Simulation summary

When Li8SiGeO8 in Amm2, orthorhombic is calculated with DFT (PBEsol), the cell volume per atom is 9.6 Å^3/atom. When the (10-10) surface of CdS in P63mc (3.6 Å film) is calculated with DFT (PBEsol) (remark: doubtful: it includes the strain energy of another functional's geometry), the surface energy is 0.32 J/m^2. We ran PBE+D3 on Ge substituting for N in willemite-II Si3N4 in I-43d (1 in 16) (remark: doubtful: it includes the strain energy of another functional's geometry) and found that its ΔE_sub is 7.01 eV. When a neutral P vacancy in SrCuP in P63/mmc (24-atom cell, from the pure elements) is calculated with DFT (r2SCAN), the formation energy is 4.07 eV.